Calculated properties

PBEsol gives a neutral Pb-on-Se antisite in Pb2SSe (R-3m) (52-atom cell) (remark: doubtful) a net spin moment of the cell of 0.163 μB and a largest spin moment on one atom of 0.029 μB.